{"compound": "CsAcSSe", "space_group": "R3m", "method": "sX-LDA", "electron effective mass [mₑ]": 0.56}
{"compound": "Nb2SbO7F", "space_group": "Cmmm", "method": "r2SCAN meta-GGA", "electron effective mass [mₑ]": 0.35}
{"compound": "Ca₂CdI₆", "space_group": "P3̄1m", "method": "DFT-LDA", "remark": "doubtful", "electron effective mass [mₑ]": 0.41}
{"compound": "As₂MgP₂", "space_group": "P2₁/c", "method": "r2SCAN meta-GGA", "electron effective mass [mₑ]": 0.38}
{"compound": "CsRbAuP", "space_group": "Ama2", "method": "DFT-LDA", "electron effective mass [mₑ]": 0.46}
{"compound": "O₄RhSb", "space_group": "P2₁/c", "method": "DFT (PBEsol)", "electron effective mass [mₑ]": 0.55}
{"compound": "NaLa2TlSe2S2", "space_group": "P2/m", "method": "DFT (PBEsol)", "electron effective mass [mₑ]": 0.77}
{"compound": "γ-Si3N4", "space_group": "Fd-3m", "method": "AM05", "electron effective mass [mₑ]": 0.38, "expt.": "Si3N4 (amorphous): electron mass = 0.5 m_e (film, approximate value)"}
{"compound": "Cs2Ni3Te4", "space_group": "Fmmm", "method": "r2SCAN meta-GGA", "electron effective mass [mₑ]": 0.79}
{"compound": "Br₅InRb₂", "space_group": "P4/mmm", "method": "DFT (PBEsol)", "electron effective mass [mₑ]": 0.43}
{"compound": "Pb₄S₂SeSn₂Te₃", "space_group": "Amm2", "method": "DFT (PBEsol)", "remark": "doubtful: the gap is so narrow that the bands may be inverted", "electron effective mass [mₑ]": 0.28}
{"compound": "FrK2NbO4", "space_group": "I-42m", "method": "mBEEF", "electron effective mass [mₑ]": 0.55}